First-principles data

[r2SCAN] MgHgTe2 (Pmn21) (remark: doubtful): harmonic mean of the directional hole effective masses = 0.147 m₀